First-principles data

1. Li4CaN2 (I41/amd): r2SCAN conduction-band effective mass parallel to the ab plane 0.36 m₀, electron effective mass along the c axis 0.30 m₀
2. C₁₃H₁₁CdCl₂NO₅ (P2₁, no. 4): r²SCAN+rVV10 mean atomic volume 10.6 Å^3/atom
3. half-Heusler LiAlSn: HSE06 calculated VBM–CBM gap 0.46 eV
4. Cs5Fe3O6 (P212121): r²SCAN+U mean atomic volume 23.1 Å^3/atom